DFT results

- SnP4S7 in P-3m1: rev-vdW-DF2 computed band gap Eg 0.00 eV
- Ru4PtRh3Co6 in Pm: PBEsol volume 12.5 Å^3/atom
- scandium(III) selenide (Sc2Se3) in Pnma: rev-vdW-DF2 (remark: without LO-TO splitting) top zone-centre optical mode 269 cm^-1
- C16H11BrO in P1: HSE06+D3 calculated density 1.614 g cm⁻³, mean NN distance 1.173 angstrom, unit-cell edge length a 3.971 angstrom, lattice constant b 6.491 angstrom, unit cell dimension c 12.45 angstrom, Br-site bond distance averaged over the first neighbor shell 1.884 angstrom
- VRuCoNi in Pmmm, in the unit cell of VRuCoPt: r2SCAN (remark: doubtful) net spin moment 0.40 μB/atom
- YSc4N5 in R-3m, [1-100] axis strained uniaxially by -2%: r2SCAN mean lateral strain ε_lat 0.405 %
- Ag2AlTlS4 in I-4: PET-OMat-S (machine-learned potential) volume 24.0 Å^3/atom
- GeSn2Zn3O6 in P4mm, pressurized to 2 GPa: r2SCAN+rVV10 direction-averaged hole mass mh (harmonic mean) 0.876 m_0
- AgCuHgGeSe4 in Ama2, [100] axis strained uniaxially by +2.4%: r2SCAN maximum first-shell Hg–neighbour separation r_max 2.723 angstrom, mean lateral strain ε_lat -1.124 %
- NbVS2Se2 in P-3m1: rVV10 (remark: doubtful) MAE (positive for easy axis) -0.043 meV/atom
- Ba2Sc2O5 in P4/mmm: r2SCAN ΔEf -3.43 eV per atom
- In3AlGa2N3Sb3 in P31m: r2SCAN volume 21.7 Å^3/atom
- PbBi2O6 in P-31m, at 7.5 GPa: GLLB-SC direction-averaged hole mass mh (harmonic mean) 0.525 m_0
- Cr4Co2CAs in P-3m1: r2SCAN volume 11.0 Å^3/atom
- AgCNSe in Pnnm, -1.2% biaxial strain in the (010) plane: r2SCAN volume 21.9 Å^3/atom
- CoIn4Cu5 in P3m1: PBEsol mean density of states in a window of roughly ±0.2 eV centred on EF 0.564 states/eV per atom, maximum local spin moment 1.333 μ_B
- CoNi2In3 in P-3m1: PBEsol frequency of the lowest Γ-point optical mode (negative values denote imaginary frequencies) 89.70 cm^-1
- L12 FePd3 in Pm-3m, pressurized to 7.5 GPa: PBEsol mean density of states in a window of roughly ±0.2 eV centred on EF 0.899 states/eV per atom, spin polarisation near the Fermi level -52.02 %, maximum local spin moment 3.284 μ_B [experimental value: FePd3 (Cu3Au type, Pm-3m) at ambient pressure: ordered moment 2.86 μB (for Fe)]
- La4ZnCdAs8 in I-42m, uniaxially strained by +1.5% along [100], zero transverse strain: PBEsol mean density of states in a window of roughly ±0.4 eV centred on EF 0.283 states/eV per atom, energy relative to the unstrained structure 2.443 meV/atom, uniaxial stress (tension positive) 2.234 GPa
- TiMoMn4 in F-43m, -0.8% biaxial strain in the (001) plane: r2SCAN calculated density 8.246 g cm⁻³, mean NN distance 2.450 angstrom, minimum first-shell distance around Mo 2.744 angstrom, maximum first-shell Mo–neighbour separation r_max 2.876 angstrom, out-of-plane strain ε⊥ for the (001) orientation 1.178 %
- Sc8C2N2Se3S in C2/m, -1.5% biaxial strain in the (001) plane: PBEsol mean density of states in a window of roughly ±0.4 eV centred on EF 0.263 states/eV per atom, energy relative to the unstrained structure 6.380 meV/atom, average in-plane normal stress (+ tensile, − compressive) -4.471 GPa
- GeH2ClI in Pna21: rVV10 volume 23.1 Å^3/atom
- CoNiAl in P3m1: HSE06 (remark: doubtful: the cell isn't fully relaxed) ΔEf -0.11 eV per atom
- Ti4WC4N in R-3m: PBEsol volume 9.8 Å^3/atom